DFT results

1. LiFe6Ga4 (R-3m), -1.5% biaxial strain in the (0001) plane: DFT-PBEsol lattice parameter a 4.915 Å, cell length c 19.51 Å, theoretical density 7.580 g cm⁻³, average distance from each atom to its closest neighbor 2.416 Å, shortest center-to-vertex distance in the Fe coordination polyhedron 2.391 Å, distance from Fe to its farthest first-shell neighbor 2.705 Å
2. δ1-MoN, uniaxial ε_[1-100] = +2%, ε⊥ = 0: DFT-PBEsol DOS within ~0.2 eV of EF 0.549 states/eV per atom, average Fermi velocity 6.196 10⁵ m/s, strain energy per atom 7.566 meV atom⁻¹, tension-positive uniaxial stress 12.16 GPa
3. GeO₄Si (P2₁, no. 4), (001) plane strained biaxially by -0.75%: PET-MAD-S 1.6 (machine-learned potential) strain energy per atom 0.249 meV atom⁻¹, mean in-plane stress (negative in compression) -0.386 GPa
4. Mg₃O₄Zn (R3m, no. 160): DFT-PBE computed energy band gap 2.32 eV
5. rutile O₂Ti, (001) plane strained biaxially by -1%: GW (G0W0 from PBE) computed energy band gap 3.15 eV; vs measured: unstrained O2Ti (rutile, P42/mnm): band gap = 3.0 eV
6. Fe6CdSb4 (P-6m2): DFT-PBE atomic volume 17.9 Å³ per atom
7. FeO₃Tl (R-3c, no. 167): PET-OMat-S (machine-learned potential) arithmetic mean of the Voigt and Reuss shear moduli 54.23 GPa, E_VRH 143.9 GPa, highest phonon frequency at q = 0 for the cell used in the calculation 601.6 cm^-1, Poisson's ratio (Hill) 0.327, isotropic aggregate VP 4.988 km s⁻¹, transverse elastic wave velocity in the polycrystal 2.531 km s⁻¹
8. AlBa₂O₆Ta (Fm-3m, no. 225), R-3 starting geometry: HSE06@PBE computed min. direct gap 5.479 eV